DFT results

Formula, Symmetry, Functional, Mean electron mass [m_e]
lead magnesium zinc selenide (PbMgZnSe3), P3m1, DFT (PBEsol), 0.55